With r2SCAN, we obtain for ScSbO4 (P21/c) a m_e* of 0.48 mₑ. Calculations on NaLiTe (P4/nmm) with PBEsol+D3(BJ) yield a m_e* of 0.43 mₑ. With HISS+SOC, we obtain for Cu2In2STe3 (C2) a m_e* of 0.12 mₑ. Calculations on ZnSiSe3 (R-3) with PBEsol yield a m_e* of 0.10 mₑ. With PBEsol, we obtain for CsMgBeF5 (P1) a m_e* of 0.59 mₑ. With GLLB-SC, we obtain for BaSrHf3S8 (Cm) (remark: doubtful) a m_e* of 0.76 mₑ. With PBEsol, we obtain for In2B3N5 (I-4m2) a m_e* of 0.18 mₑ. Calculations on KNa2SbO4 (I-42m) with HSE06 yield a m_e* of 0.47 mₑ. Calculations on K2BaS2 (I4/mmm) with r2SCAN yield a m_e* of 0.58 mₑ. With PBEsol, we obtain for CaMg5P4 (P-3m1) a m_e* of 0.41 mₑ. Calculations on K2MgCdAs2 (P-4m2) with PBEsol yield a m_e* of 0.09 mₑ. With r2SCAN, we obtain for Mg2ZnN2 (C2/m) a m_e* of 0.21 mₑ. Calculations on CaHfN2 (I41/amd) with HSE06 yield a m_e* of 0.21 mₑ. Calculations on ordered Ca0.5Sr2.5As2 (P-3m1) with PBEsol yield a m_e* of 0.42 mₑ. Calculations on Rb4AuBr3 (Cmmm) with BEEF-vdW yield a m_e* of 0.63 mₑ. With TASK, we obtain for KIrS2 (P3m1) a m_e* of 0.56 mₑ. Calculations on CsRbGe2F6 (Pm) with N12 (remark: doubtful) yield a m_e* of 2.92 mₑ. Calculations on Ga4As2PSb (I-4) with HSE06 yield a m_e* of 0.08 mₑ. With N12, we obtain for TaNbP2O10 (Amm2) a m_e* of 2.06 mₑ. With r2SCAN+D3(BJ)-ATM, we obtain for Ca3ZnO4 (Pm) a m_e* of 0.39 mₑ. Calculations on LaCl2I (R-3m) with r2SCAN yield a m_e* of 8.35 mₑ. With r2SCAN, we obtain for CsPdO6Br (P312) a m_e* of 1.61 mₑ. With r2SCAN, we obtain for Ag3VSe4 (P-43m) (remark: doubtful) a m_e* of 3.71 mₑ. Calculations on Ba6SnS8 (Fm-3m) with LDA yield a m_e* of 0.37 mₑ.